{"formula": "MoMnIrSi", "sg": "F-43m", "xc": "r2SCAN meta-GGA", "average Bader volume per Mo atom [Å3]": 14.1, "average Bader volume per Mn atom [Å3]": 9.6, "average Bader volume per Ir atom [Å3]": 18.6, "average Bader volume per Si atom [Å3]": 11.3}
{"formula": "tetragonal Pd-Ag-Zn compound Pd3AgZn12", "sg": "P4/mmm", "xc": "r2SCAN meta-GGA", "average Bader volume per Pd atom [Å3]": 17.6, "average Bader volume per Ag atom [Å3]": 17.6, "average Bader volume per Zn atom [Å3]": 12.9}
{"formula": "monoclinic C7H15NaO7Te", "sg": "P21", "xc": "r²SCAN+rVV10", "average Bader volume per Na atom [Å3]": 8.3, "average Bader volume per H atom [Å3]": 3.9, "average Bader volume per C atom [Å3]": 10.6, "average Bader volume per O atom [Å3]": 17.1, "average Bader volume per Te atom [Å3]": 21.7}
{"formula": "YCuSn", "sg": "Pnma", "xc": "r2SCAN meta-GGA", "average Bader volume per Y atom [Å3]": 16.6, "average Bader volume per Cu atom [Å3]": 18.1, "average Bader volume per Sn atom [Å3]": 29.6}
{"formula": "trigonal Mg-Pd-Ag compound Mg6PdAg2", "sg": "P-3m1", "xc": "r2SCAN meta-GGA", "average Bader volume per Mg atom [Å3]": 8.2, "average Bader volume per Pd atom [Å3]": 32.7, "average Bader volume per Ag atom [Å3]": 43.0}
{"formula": "monoclinic C2H7N3S", "sg": "P21/c", "xc": "r²SCAN+rVV10", "average Bader volume per C atom [Å3]": 8.0, "average Bader volume per H atom [Å3]": 4.5, "average Bader volume per N atom [Å3]": 13.1, "average Bader volume per S atom [Å3]": 29.3}
{"formula": "Hf2AuZn", "sg": "P4/mmm", "xc": "r2SCAN meta-GGA", "average Bader volume per Hf atom [Å3]": 15.6, "average Bader volume per Au atom [Å3]": 25.4, "average Bader volume per Zn atom [Å3]": 17.6}
{"formula": "Co16Ni13", "sg": "I-43m", "xc": "r2SCAN meta-GGA", "average Bader volume per Co atom [Å3]": 10.6, "average Bader volume per Ni atom [Å3]": 11.1}
{"formula": "trigonal thallium gallium protactinium chloride (TlGaPaCl6)", "sg": "P-31c", "xc": "r²SCAN+rVV10", "average Bader volume per Tl atom [Å3]": 33.1, "average Bader volume per Ga atom [Å3]": 24.0, "average Bader volume per Pa atom [Å3]": 19.8, "average Bader volume per Cl atom [Å3]": 35.1}
{"formula": "orthorhombic Y-Ag-Sn compound Y3Ag4Sn4", "sg": "Immm", "xc": "r2SCAN meta-GGA", "average Bader volume per Y atom [Å3]": 17.6, "average Bader volume per Ag atom [Å3]": 21.8, "average Bader volume per Sn atom [Å3]": 28.8}
{"formula": "monoclinic NiZnAs2O7", "sg": "P21/c", "xc": "r²SCAN+U", "average Bader volume per Zn atom [Å3]": 9.3, "average Bader volume per Ni atom [Å3]": 10.2, "average Bader volume per As atom [Å3]": 7.5, "average Bader volume per O atom [Å3]": 14.1}
{"formula": "monoclinic strontium dysprosium molybdenum oxide (Sr2DyMoO6)", "sg": "P21/c", "xc": "r²SCAN+U", "average Bader volume per Sr atom [Å3]": 16.5, "average Bader volume per Dy atom [Å3]": 13.0, "average Bader volume per Mo atom [Å3]": 9.2, "average Bader volume per O atom [Å3]": 14.0}
{"formula": "orthorhombic Ca-Rh-Ag compound Ca6RhAg5", "sg": "Cmmm", "xc": "r2SCAN meta-GGA", "average Bader volume per Ca atom [Å3]": 14.6, "average Bader volume per Rh atom [Å3]": 34.5, "average Bader volume per Ag atom [Å3]": 33.0}
{"formula": "triclinic C7H9AgF4O4S2", "sg": "P-1", "xc": "r²SCAN+rVV10", "average Bader volume per Ag atom [Å3]": 19.9, "average Bader volume per H atom [Å3]": 5.5, "average Bader volume per C atom [Å3]": 6.9, "average Bader volume per O atom [Å3]": 16.0, "average Bader volume per S atom [Å3]": 21.5, "average Bader volume per F atom [Å3]": 14.6}
{"formula": "Hg2P3Cl", "sg": "C2/c", "xc": "r2SCAN meta-GGA", "average Bader volume per Hg atom [Å3]": 23.3, "average Bader volume per P atom [Å3]": 19.9, "average Bader volume per Cl atom [Å3]": 27.5}
{"formula": "tetragonal Ir2LaB2C", "sg": "I4/mmm", "xc": "r2SCAN meta-GGA", "average Bader volume per La atom [Å3]": 18.4, "average Bader volume per Ir atom [Å3]": 17.9, "average Bader volume per B atom [Å3]": 5.1, "average Bader volume per C atom [Å3]": 14.3}